{"formula": "NiF2(100) with a RuAl(100) overlayer", "xc": "r²SCAN+rVV10", "minimum atom–atom distance between film and substrate [Å]": 1.81, "interface dipole [eV]": -2.17}
{"formula": "Ag2ZnSnS4(110) with a NiSb(10-11) overlayer", "xc": "r²SCAN+rVV10", "minimum atom–atom distance between film and substrate [Å]": 2.19, "interface dipole [eV]": -1.34}
{"formula": "Ni3Sn4(100) with a Ti2GaC(0001) overlayer", "xc": "r²SCAN+rVV10", "minimum atom–atom distance between film and substrate [Å]": 2.32}
{"formula": "Pm-3m SrHg(110) on F-43m BAs(110)", "xc": "r²SCAN+rVV10", "minimum atom–atom distance between film and substrate [Å]": 2.50, "interface dipole [eV]": -2.13}
{"formula": "CaGeN2(110) with a Sb(0001) overlayer", "xc": "r²SCAN+rVV10", "minimum atom–atom distance between film and substrate [Å]": 2.04, "interface dipole [eV]": 1.21}
{"formula": "C2/m CuAl(001) on Pm-3m KMgF3(100)", "xc": "r²SCAN+rVV10", "minimum atom–atom distance between film and substrate [Å]": 2.17, "interface dipole [eV]": 1.20}
{"formula": "I4/mcm Zr2Ni(211) on I4/mcm KN3(100)", "xc": "r²SCAN+rVV10", "minimum atom–atom distance between film and substrate [Å]": 2.04, "interface dipole [eV]": 1.86}
{"formula": "SnS2(0001) with a TbZn(111) overlayer", "xc": "r²SCAN+rVV10", "minimum atom–atom distance between film and substrate [Å]": 2.34, "interface dipole [eV]": -2.80}